Calculated properties

Crystal	Symmetry	System	Functional	Remark	Result
PtNi₃Si₂	#99	-	MACE-MPA-0 (machine-learned potential)	without LO-TO splitting	ω_max(Γ) 433 cm^-1
Sc3TiN4	Cmmm	-	AM05	-	electronic density of states near the Fermi level (within about 0.2 eV) 0.181 states/eV per atom
HfTiCu	#129	-	MACE-MPA-0 (machine-learned potential)	-	incompressibility 114 GPa
Zn₂Hg₂SeTe₃	#156	-2.4% biaxial strain in the (10-10) plane	r²SCAN	-	energy difference ΔE with respect to the unstrained lattice 8.364 meV per atom; mean in-plane stress σ_∥ (positive = tensile) -1.876 GPa
CsRb3Sb2F10	Amm2	-	TPSSh	-	calculated bandgap 5.79 eV
YZr2Cu	P4mm	-	HSE06	-	formation energy -0.05 eV atom⁻¹
ZnScAlSe₃Te	#1	-	r²SCAN	-	formation energy -1.07 eV atom⁻¹
Cs₂PdH₆	#225	-	M11-L	-	calculated E_g (direct) 2.754 eV
InAl₄BiSb₄	#8	-	r²SCAN	-	formation energy -0.21 eV atom⁻¹
WTi₅	#155	-	EAM (force field)	-	incompressibility 122 GPa
Ti₂VMoN₂	#44	-	r²SCAN+rVV10	-	calculated bandgap 0.00 eV
BaCuBi	#187	-	LDA	-	electronic density of states near the Fermi level (within about 0.2 eV) 0.373 states/eV per atom; Fermi-surface average of v_F 2.033 10⁵ m/s; G_Hill 28.14 GPa; isotropic Young's modulus in the Voigt–Reuss–Hill (VRH) scheme 70.96 GPa; C11 100.1 GPa; C12 44.17 GPa
CuSn₂GaO₄	#12	+1% uniaxial strain along [001]	HSE12s	-	atomic volume 14.3 Å3/atom
RuB	#187	+1% biaxial strain in the (10-10) plane	PET-OMAD-S (machine-learned potential)	-	atomic volume 10.0 Å3/atom
GeBiTe₂Se	#5	+1% biaxial strain in the (001) plane, other dimensions held	DD-r²SCANH	-	calculated E_g (direct) 0.816 eV
CsMgAs	P4/nmm	-	PBEsol	-	Debye temperature from elastic wave velocities 208.0 K
brownmillerite Ba₂In₂O₅	-	+1.2% uniaxial strain along [100]	r²SCAN	-	minimum optical phonon frequency ω_min at the Γ point (imaginary modes negative) 79.92 cm^-1; average ε_∞ 4.169; n_∞ (orientational average) 2.042
Ga₂Al₃N₃P₂	#160	at 2.5 GPa	r²SCAN+SOC	-	electronic density of states near the Fermi level (within about 0.2 eV) 0.056 states/eV per atom
NaCdGaTe3	Cm	-	MACE-MPA-0 (machine-learned potential)	doubtful: the cell is unstable against strain in DFT	G_Hill 7.95 GPa; isotropic Young's modulus in the Voigt–Reuss–Hill (VRH) scheme 21.62 GPa; VRH Poisson's ratio 0.361; longitudinal sound velocity v_l (polycrystalline) 2.848 km/s; speed of sound (shear waves, polycrystal) 1.329 km/s; Debye temperature from elastic wave velocities 134.7 K
MgCdZnTe3	P2	-	AM05	-	calculated bandgap 0.66 eV
CsHS	I4/m	-	HSE06	-	calculated bandgap 4.62 eV
gahnite (ZnAl₂O₄)	-	-1.5% biaxial strain in the (001) plane, other dimensions held	DD-PBE0	-	calculated E_g (direct) 7.431 eV
L12 Ni3Ge	Pm-3m	+0.8% uniaxial strain along [111]	r²SCAN-L	-	atomic volume 11.3 Å3/atom
AgZnGaTe3	P1	-	PET-OMAD-S+D3(BJ) (machine-learned potential)	-	atomic volume 28.3 Å3/atom
SrCaPt₃Cu	#160	-	r²SCAN+SOC	doubtful: it includes the strain energy of another functional's geometry	mixing energy relative to Ca₂Pt₃Cu and Sr₂Pt₃Cu in the R3̄m structure 9.933 meV per atom
CuNiGaAl	#99	-	r²SCAN	-	calculated bandgap 0.00 eV
CuGa₃P₂Se₂	#115	-	PBEsol	without LO-TO splitting	ω_max(Γ) 364 cm^-1
GeS₂	#152	+1.5% biaxial strain in the (0001) plane	PBEsol	without LO-TO splitting	ω_max(Γ) 392 cm^-1
ScVB₄	#191	-	PBEsol	-	ρ(300 K) 10.2 μΩ cm
SrLaNi₂N₂	#115	-	r²SCAN	-	atomic volume 16.6 Å3/atom
Nb₄Ir	#87	-	vdW-DF-cx	without LO-TO splitting	ω_max(Γ) 268 cm^-1
CsYHgBr6	P312	at 1 GPa	PET-OMAD-S+D3(BJ) (machine-learned potential)	-	atomic volume 34.1 Å3/atom